Simulation summary

Crystal  Symmetry  Method  Calculated band gap [eV]
Sr4V3O10  Immm  HSE06  0.00
Y3Ga5SiO14  P3  HSE06  5.46